First-principles data

## Mg₄Hg₄SeSTe₆ (Cm, no. 8)
optB88-vdW results
remark: doubtful: it includes the strain energy of another functional's geometry
energy of mixing from Mg2Hg2STe3 and Mg2Hg2SeTe3 in the P3m1 structure: -0.498 meV/atom